DFT results

Compound	System	Theory	Remark	Surface stress component parallel to the 5.03 Å lattice vector (positive = tensile) [N/m]	Surface stress perpendicular to the 5.03 Å cell edge (tensile positive) [N/m]	Surface shear stress magnitude along the 5.03 Å cell vector [N/m]
free-standing ZrO2 slab (parent phase: non-polar orthorhombic Pbcn, orientation: (001), cation layers: 6)	Miller indices referred to a 5.0 × 5.6 × 5.2 Å cell, 2 H2O adsorbed per 28 Å² surface cell on each side	r2SCAN+rVV10	not checked against measurements; the Pbcn crystal isn't quite a minimum; it may have no barrier to the lower form; only metastable	0.14	0.32	0.00